DFT results

Al_4 on the (101) surface of α-cristobalite SiO2 bearing 4.9 F atoms per nm², minimum-energy configuration found, non-reacted with the surface
functional: rev-vdW-DF2
remark: the same calculation in r2SCAN+rVV10 missed its lab check; rests on an intact structure that is metastable against reacting with the surface
average adatom–adatom binding energy per atom of the cluster, isolated-adatom reference (positive = attractive): 1.32 eV
adatom detachment energy (one atom, final state an isolated adatom): 1.89 eV
excess energy per atom relative to the bulk metal: 1.77 eV
per-atom atomisation energy of the adsorbed cluster into gas-phase atoms, leaving the clean slab: 1.57 eV
energy required to break up into separate 2- and 2-atom clusters on the surface: 2.64 eV

cluster of 3 Rh atoms on the 2×1-reconstructed Si(100) surface with one H adsorbed on each dimer atom, best structure found, including reacted configurations
functional: DFT (PBEsol)
remark: the same calculation in r2SCAN+rVV10 missed its lab check; an atom lies within the surface; it reacts with the surface, and a lower structure may well be missing
average adatom–adatom binding energy per atom of the cluster, isolated-adatom reference (positive = attractive): 0.39 eV
excess energy per atom relative to the bulk metal: 0.29 eV
per-atom atomisation energy of the adsorbed cluster into gas-phase atoms, leaving the clean slab: 6.38 eV

a 3-atom Pt cluster on Ti(0001), lowest form found, unreacted with the surface
functional: DFT (PBEsol)
remark: the same calculation in r2SCAN+rVV10 missed its lab check; includes a change of the slab's own moment; the program warned about an electronic state; the slab's magnetism may be an artefact
average adatom–adatom binding energy per atom of the cluster, isolated-adatom reference (positive = attractive): -0.05 eV
adatom detachment energy (one atom, final state an isolated adatom): -0.02 eV
excess energy per atom relative to the bulk metal: -1.44 eV
per-atom atomisation energy of the adsorbed cluster into gas-phase atoms, leaving the clean slab: 7.85 eV

Mn6 cluster adsorbed on the bare TiN(111) surface with Ti termination, minimum-energy configuration found, non-reacted with the surface
functional: DFT (PBEsol)
remark: the same calculation in r2SCAN+rVV10 missed its lab check; a larger cell may hold a lower, longer shape; the slab's magnetism may be an artefact
average adatom–adatom binding energy per atom of the cluster, isolated-adatom reference (positive = attractive): 0.48 eV
adatom detachment energy (one atom, final state an isolated adatom): 0.84 eV
per-atom atomisation energy of the adsorbed cluster into gas-phase atoms, leaving the clean slab: 3.94 eV
energy required to break up into separate 4- and 2-atom clusters on the surface: 1.10 eV
energy required to break up into separate 3- and 3-atom clusters on the surface: 0.74 eV

Ir cluster of 5 atoms on β-Si3N4(10-10) carrying 4.5 NH2/nm² and 4.5 NH/nm², minimum-energy configuration found, non-reacted with the surface
functional: DFT (PBEsol)
remark: the same calculation in r2SCAN+rVV10 missed its lab check; an atom lies within the surface; may include a change of the surface itself; rests on an intact structure that is metastable against reacting with the surface
average adatom–adatom binding energy per atom of the cluster, isolated-adatom reference (positive = attractive): 1.92 eV
adatom detachment energy (one atom, final state an isolated adatom): 2.02 eV

ruthenium cluster containing 3 atoms, supported on copper(100), minimum-energy configuration found, non-reacted with the surface
functional: RPBE
remark: the same calculation in r2SCAN+rVV10 missed its lab check
average adatom–adatom binding energy per atom of the cluster, isolated-adatom reference (positive = attractive): 0.86 eV
adatom detachment energy (one atom, final state an isolated adatom): 1.19 eV
excess energy per atom relative to the bulk metal: 1.94 eV
per-atom atomisation energy of the adsorbed cluster into gas-phase atoms, leaving the clean slab: 4.04 eV

3-atom Ir cluster on the bare MgO(100) surface, minimum-energy configuration found, non-reacted with the surface
functional: rev-vdW-DF2
remark: the same calculation in r2SCAN+rVV10 missed its lab check
average adatom–adatom binding energy per atom of the cluster, isolated-adatom reference (positive = attractive): 1.99 eV
adatom detachment energy (one atom, final state an isolated adatom): 3.38 eV
excess energy per atom relative to the bulk metal: 3.54 eV
per-atom atomisation energy of the adsorbed cluster into gas-phase atoms, leaving the clean slab: 4.17 eV

Ni_5 on clean Ta-terminated θ-TaN(0001), minimum-energy configuration found, non-reacted with the surface
functional: r²SCAN+rVV10
remark: this method missed its lab check; the program warned about an electronic state; the slab's magnetism may be an artefact
average adatom–adatom binding energy per atom of the cluster, isolated-adatom reference (positive = attractive): 0.10 eV
adatom detachment energy (one atom, final state an isolated adatom): 0.25 eV
excess energy per atom relative to the bulk metal: -0.21 eV
per-atom atomisation energy of the adsorbed cluster into gas-phase atoms, leaving the clean slab: 5.06 eV
energy required to break up into separate 3- and 2-atom clusters on the surface: 0.32 eV

Rh_5 cluster on 1L-MoSe2, minimum-energy configuration found, non-reacted with the surface
functional: r²SCAN+rVV10
remark: this method missed its lab check
average adatom–adatom binding energy per atom of the cluster, isolated-adatom reference (positive = attractive): 0.82 eV
adatom detachment energy (one atom, final state an isolated adatom): 1.17 eV
excess energy per atom relative to the bulk metal: 2.28 eV
per-atom atomisation energy of the adsorbed cluster into gas-phase atoms, leaving the clean slab: 3.51 eV

a 4-atom Ti cluster on bare α-Al2O3(0001), lowest form found, unreacted with the surface
functional: rev-vdW-DF2
remark: the same calculation in r2SCAN+rVV10 missed its lab check; the flat form isn't level
average adatom–adatom binding energy per atom of the cluster, isolated-adatom reference (positive = attractive): 0.82 eV
adatom detachment energy (one atom, final state an isolated adatom): 1.16 eV
excess energy per atom relative to the bulk metal: 1.07 eV
per-atom atomisation energy of the adsorbed cluster into gas-phase atoms, leaving the clean slab: 4.31 eV
energy required to break up into separate 2- and 2-atom clusters on the surface: 1.43 eV

Ni_5 supported on single-layer h-BN, minimum-energy configuration found, non-reacted with the surface
functional: r²SCAN+rVV10
remark: this method missed its lab check
average adatom–adatom binding energy per atom of the cluster, isolated-adatom reference (positive = attractive): 1.90 eV
adatom detachment energy (one atom, final state an isolated adatom): 2.55 eV
excess energy per atom relative to the bulk metal: 2.30 eV
per-atom atomisation energy of the adsorbed cluster into gas-phase atoms, leaving the clean slab: 2.55 eV
energy required to break up into separate 3- and 2-atom clusters on the surface: 3.01 eV

a 3-atom W cluster on W(110), lowest form found, unreacted with the surface
functional: r²SCAN+rVV10
remark: this method missed its lab check
average adatom–adatom binding energy per atom of the cluster, isolated-adatom reference (positive = attractive): 0.23 eV
adatom detachment energy (one atom, final state an isolated adatom): 0.45 eV
excess energy per atom relative to the bulk metal: 1.23 eV
per-atom atomisation energy of the adsorbed cluster into gas-phase atoms, leaving the clean slab: 7.12 eV

adsorbed Mo6 cluster on the basal plane of monolayer 1T-PtSe2, minimum-energy configuration found, non-reacted with the surface
functional: DFT (PBEsol)
remark: the same calculation in r2SCAN+rVV10 missed its lab check; a larger cell may hold a lower, longer shape; rests on an intact structure that is metastable against reacting with the surface; the program warned about an electronic state; a cluster reacted with the surface in this method; the flat form isn't level
average adatom–adatom binding energy per atom of the cluster, isolated-adatom reference (positive = attractive): 2.26 eV
adatom detachment energy (one atom, final state an isolated adatom): 3.92 eV

6-atom Pt cluster on the bare GaN(10-10) surface, minimum-energy configuration found, non-reacted with the surface
functional: r²SCAN+rVV10
remark: this method missed its lab check; a larger cell may hold a lower, longer shape
average adatom–adatom binding energy per atom of the cluster, isolated-adatom reference (positive = attractive): 0.93 eV
adatom detachment energy (one atom, final state an isolated adatom): 1.31 eV
excess energy per atom relative to the bulk metal: 1.10 eV
per-atom atomisation energy of the adsorbed cluster into gas-phase atoms, leaving the clean slab: 5.01 eV
energy required to break up into separate 4- and 2-atom clusters on the surface: 2.11 eV
energy required to break up into separate 3- and 3-atom clusters on the surface: 2.33 eV

Ru_n cluster (n = 4) on a clean wurtzite ZnO(10-10) slab, minimum-energy configuration found, non-reacted with the surface
functional: HSE06+D3(BJ)//r²SCAN+rVV10
remark: the same calculation in r2SCAN+rVV10 missed its lab check; rests on an intact structure that is metastable against reacting with the surface; the program warned about an electronic state
average adatom–adatom binding energy per atom of the cluster, isolated-adatom reference (positive = attractive): 1.38 eV
energy required to break up into separate 2- and 2-atom clusters on the surface: 1.84 eV

Al_3 cluster on 1L-WS2, minimum-energy configuration found, non-reacted with the surface
functional: rev-vdW-DF2
remark: the same calculation in r2SCAN+rVV10 missed its lab check; the program warned about an electronic state
average adatom–adatom binding energy per atom of the cluster, isolated-adatom reference (positive = attractive): 0.51 eV
adatom detachment energy (one atom, final state an isolated adatom): 1.01 eV
excess energy per atom relative to the bulk metal: 1.66 eV
per-atom atomisation energy of the adsorbed cluster into gas-phase atoms, leaving the clean slab: 1.69 eV